First-principles data

zinc-blende InP (F-43m), Be on In's site next to N on P's site, charge +2, Cs symmetry
functional: RPBE at r2SCAN's lattice
bond length Be-N (at the defect, 64-site cell, one k-point): 1.560 Å